Simulation summary

r2SCAN+rVV10 predicts that RhTeCl (C2/m) has a hole effective mass in the heaviest direction of 3.98 m_e, an energy separation to the next band at the valence band maximum of 0.63 eV, a minimum CB to CB+1 separation ΔE<sub>min</sub> around the CBM of 0.36 eV, a minimum energy spacing between the highest and second-highest valence bands near the band edge of 0.47 eV, a smallest principal electron effective mass in the layer plane of 0.45 m_e and an in-plane electron effective mass anisotropy ratio (max/min) of 1.1.
r2SCAN+rVV10 predicts that Na<sub>3</sub>AgS<sub>2</sub> (Ibam) has a hole effective mass in the heaviest direction of 1.62 m_e, an energy separation to the next band at the valence band maximum of 0.21 eV, a minimum CB to CB+1 separation ΔE<sub>min</sub> around the CBM of 0.65 eV and a minimum energy spacing between the highest and second-highest valence bands near the band edge of 0.04 eV.
r2SCAN meta-GGA gives AgAuCl4 (C2/c) a hole effective mass in the heaviest direction of 6.40 m_e, an energy separation to the next band at the valence band maximum of 0.19 eV, a minimum CB to CB+1 separation ΔE<sub>min</sub> around the CBM of 0.00 eV, a minimum energy spacing between the highest and second-highest valence bands near the band edge of 0.00 eV, a highest conduction- or valence-band effective mass m* in any direction with the r2SCAN functional of 10.22 m_e and a greater of the electron and hole DOS masses m<sub>DOS</sub> in r²SCAN of 6.08 m_e.
r2SCAN meta-GGA predicts that FeGeO<sub>3</sub> (P-1) has a hole effective mass in the heaviest direction of 5.08 m_e, an energy separation to the next band at the valence band maximum of 0.91 eV, a minimum CB to CB+1 separation ΔE<sub>min</sub> around the CBM of 0.08 eV and a minimum energy spacing between the highest and second-highest valence bands near the band edge of 0.81 eV.
r2SCAN meta-GGA predicts that Cs<sub>3</sub>TlCl<sub>4</sub> (Fmm2) has a hole effective mass in the heaviest direction of 4.393 m_e, an energy separation to the next band at the valence band maximum of 1.04 eV, an averaged effective mass of the heavier carrier type (electron or hole) of 1.25 m_e and a ⟨m*⟩(heavier carrier)/⟨m*⟩(lighter carrier) of 1.11.
r2SCAN meta-GGA gives Sr2BiNbO6 (P21/c) a hole effective mass in the heaviest direction of 0.76 m_e, an energy separation to the next band at the valence band maximum of 0.00 eV, a minimum CB to CB+1 separation ΔE<sub>min</sub> around the CBM of 0.15 eV, a minimum energy spacing between the highest and second-highest valence bands near the band edge of 0.00 eV, an energy separation between the CBM and the opposite-spin conduction band edge of 0.00 eV and an absolute VBM offset between spin channels of 0.00 eV.
r2SCAN+rVV10 gives NaGe<sub>2</sub>HO (P-3m1) a hole effective mass in the heaviest direction of 29.01 m_e, an energy separation to the next band at the valence band maximum of 0.00 eV, a minimum CB to CB+1 separation ΔE<sub>min</sub> around the CBM of 0.05 eV, a minimum energy spacing between the highest and second-highest valence bands near the band edge of 0.00 eV and an avg. intralayer electron eff. mass of 0.07 m_e.
r2SCAN+D4 gives LiCuWSe<sub>4</sub> (I222) (remark: or more) a hole effective mass in the heaviest direction of 50 m_e.